I41/amd Mg2NF(001) on R-3m Ba2NF(10-14) | r2SCAN+rVV10 with HSE06 band edges | valence band offset of Mg2NF with respect to Ba2NF: -0.522 eV | conduction band offset of Mg2NF with respect to Ba2NF: 1.31 eV
P-3m1 SrZn2P2(0001) on R-3m TlBiS2(0001) | r2SCAN+rVV10 with HSE06 band edges | valence band offset of SrZn2P2 with respect to TlBiS2: -0.0816 eV | conduction band offset of SrZn2P2 with respect to TlBiS2: 0.967 eV
hexagonal HfB2(0001) on ilmenite-type CaSnO3(0001) | r2SCAN+rVV10 with HSE06 band edges (remark: this method failed a lab check: a barrier's change between two metals on one substrate) | electron injection barrier: -0.0791 eV | hole injection barrier: 4.88 eV
CF/SiH van der Waals heterostructure | r2SCAN+rVV10 | interlayer adhesion energy: 8.33 meV Å⁻² | vdW gap width: 2.36 angstrom | interlayer dipole step: -0.0212 eV
F-43m TiPtGe(100) on Fm-3m Ba2MgWO6(100), fit 2 | r2SCAN+rVV10 | work of separation (WoS): 1.35 J/m2 | shortest nearest-neighbour distance across the interface: 2.06 angstrom | dipole potential step across the interface: 2.38 eV
Pm-3m SrTl(111) on P4/nmm InBi(001) | r2SCAN+rVV10 | work of separation (WoS): 1.14 J/m2 | shortest nearest-neighbour distance across the interface: 3.14 angstrom | contact potential difference (CPD): -1.94 eV
Al2O3/AgAl interface | r2SCAN with HSE06 band edges (remark: a learned potential made the glass; doubtful) | hole injection barrier: 4.63 eV
Pd(111) on rutile-type MgF2(110) | r2SCAN+rVV10 with HSE06 band edges | electron injection barrier: 3.56 eV
P213 PtAl(110) on F-43m InAs(110) | r2SCAN+rVV10 (remark: this method failed a lab check: work of separation) | work of separation (WoS): 1.57 J/m2
P-3m1 ZrTe2(0001) on R-3m KYS2(0001) | r2SCAN+rVV10 with HSE06 band edges (remark: this method failed a lab check: a barrier's change between two metals on one substrate) | electron injection barrier: 2.94 eV | hole injection barrier: 0.309 eV
orthorhombic La2TiO5(001)/tetragonal BaTiO3(110) interface | r2SCAN+rVV10 with HSE06 band edges | valence band offset of La2TiO5 with respect to BaTiO3: -0.703 eV | conduction band offset of La2TiO5 with respect to BaTiO3: 1.11 eV
cubic Ca(100) grown on chalcopyrite-type CuPN2(110), fit 2 | r2SCAN+rVV10 | shortest nearest-neighbour distance across the interface: 2.23 angstrom | dipole potential step across the interface: -2.47 eV